DFT results

cuprite (Cu2O), Y-for-Cu substitution (YCu) | HSE06 (remark: spin-orbit coupling matters here, and is left out; a less sure level) | transition level above valence band (+2/+1): 1.26 eV | transition level below conduction band (+2/+1): 0.78 eV
unsupported (111) nanosheet comprising 5 cationic layers of orthorhombic Pca21-ZrO2, polar axis c, 1×2 cell, with 1 × (OH⁻ added on the positive face and H⁺ added on the negative face) per 92 Å² cell | r2SCAN+rVV10 (remark: not checked against measurements) | polar displacement in the film's middle as a share of the bulk's (along the bulk's direction): 89 % | polar displacement of the cations relative to the anions in the film's middle (in-plane magnitude): 0.227 Å | polar displacement of the cations relative to the anions in the film's middle (toward the positive face): 0.124 Å
Cl on O's site in a stack of orthorhombic Hf0.5Zr0.5O2 between W(001) electrodes with 6.0 more O per nm², 1.5 Å from the electrode's outer plane at interface 1, at a site bonded to 1 W + 2 Zr, 7.5×10¹³ per cm² | HSE06 (remark: one site in one model; the defect moves or rebonds away from this site; only its sign was checked against measurements) | shift of the electron barrier (positive if the effective work function rises): -0.02 eV
LiNbO3 [R3c], LiNbO3-type structure, in shear on (11-20) along [1-100], other stresses relaxed | r2SCAN | volume change (at 1.4% shear strain): 0.0 % | volume change (at 3.5% shear strain): 0.1 % | volume change (at 7% shear strain): 0.3 % | volume change (at 10.5% shear strain): 0.8 % | volume change (at 14% shear strain): 1.5 % | volume change (at 15.8% shear strain): 2.0 %
AlF3 in the amorphous phase, reaction AlCl* + 2 F* → Al vacancy + AlF2Cl(g) at a top Al atom (originally bonded to 5 F), 1.39 nm² cell | r2SCAN+rVV10 (remark: not checked against measurements; one site of one small amorphous model) | desorption energy of the etch product: 4.28 eV
gaseous ZrH, name: zirconium monohydride | CCSD(T)//ωB97X-D3(BJ) (remark: not checked against measurements; a ground state's spin is unsure) | vertical ionization energy: 6.56 eV | adiabatic ionization energy: 6.56 eV | vertical electron affinity: 0.92 eV | adiabatic electron affinity: 0.94 eV
surface reaction Me-amd(ads) + N2H4(ads) → HMe-amd(ads) + NH2NH(ads) on Cu(111), HMe-amd: N,N'-dimethylacetamidine, Me-amd: N,N'-dimethylacetamidinate | r2SCAN+rVV10//rev-vdW-DF2 (remark: not checked against measurements) | reaction energy (each species adsorbed separately): 0.00 eV
missing Si atom near the interface of SiO2 with Si(001) (model 3), 4.8 Å into the Si from interface 2, at a site bonded to 4 Si | HISS (remark: one site in one model; a nearby site is lower; a lower state of another sort isn't counted; the defect moves or rebonds away from this site; the carrier is trapped on other atoms nearby; not converged with the cell's size; the same calculation in HSE06 missed its lab check) | effective correlation energy U (charge -1): 0.92 eV
CH3C(C)OH on Rh(211) | rev-vdW-DF2 (remark: this method missed its lab check) | formation energy (against CH4(g), H2O(g) and H2(g)): 2.33 eV
gas-phase reaction SiCl3(NEt2) → SiCl2(NEt2) + Cl | PBE0-D3(BJ) | bond dissociation enthalpy at 298 K: 450.3 kJ/mol | reaction entropy at 298 K and 1 bar: 144 J/(mol K)
fluorinated wurtzite ZnO(10-10), with 11.9 F per nm², O atom (in CHO2; bonded to C, and to Zn of the surface) of reacted HCOOH (split into CHO2 (on Zn) and H (on O)), coverage 0.75 per nm² | PBEsol ΔSCF on r2SCAN+rVV10 geometries (remark: not checked against measurements; the surface is metastable, as it has a lower form; other products may be lower) | core-level O 1s binding-energy shift (relative to O bonded to C in gaseous HCOOH): -0.27 eV
reduced-density amorphous InGaZnO4 (ρ = 5.24 g cm⁻³), O atom (bonded to 1 In, 1 Ga and 1 Zn at 1.82 to 2.05 Å) (the lower in coupling of 2 such), defect-free, quenched sample 5 | HSE06 on r2SCAN geometries (remark: such values missed their lab check; a learned potential made the glass; the sign means little, as η is near 1) | quadrupole coupling C_Q of ¹⁷O: -4.38 MHz
1T-TiS2 monolayer, free-standing, with one top-side S point vacancy and one Cr atom, where it lands from below | r2SCAN+rVV10 (remark: this method missed its lab check) | height above the sheet's mid-plane: -2.35 Å
Hf0.5Zr0.5O2 (Pca2₁) doped with Ti at 3.12% of the cation sublattice, stress-free, one quasi-random Zr16Hf15TiO64 cell | r2SCAN | mean static permittivity (at fixed strain): 25.0 | static permittivity along the long axis a (at fixed strain): 21.5 | static permittivity along b (at fixed strain): 27.3 | static permittivity along the polar axis c (at fixed strain): 26.3
a-HfO2 (6.7 OH/nm²), reaction Hf(NMe2)4 → HfC8H24N4(H)* (in which the surface's O-H bond parts, with what it took from the surface in brackets; Hf(NMe2)4 = tetrakis(dimethylamido)hafnium) at a full inhibitor layer of 3-hexyne (bound by hexyne + H* → C6H11*; 2.5 per nm²), less one molecule per cell,, 1.19 nm² cell | optB88-vdW//r2SCAN+rVV10 (remark: not checked against measurements; an unconfirmed saddle; one patch of a glass that a learned potential made) | transition-state energy (relative to the separated reactants): -1.30 eV | activation barrier (from the adsorbed state): 0.01 eV | shift of the transition-state energy by the inhibitor (inhibited less uninhibited surface, each at its best site): 0.97 eV
glassy Al2SiO5, one He atom, at one cell's lowest site, centred 2.5 Å from the nearest atom of the undisturbed glass, closest contact He to O 2.65 Å | r2SCAN+rVV10 (remark: not checked against measurements; a learned potential made the glass; bonds of the glass change; counted from a lower form of the glass) | solution energy (from the free gas, negative if bound): 0.05 eV | zero-point correction to the solution energy: 0.04 eV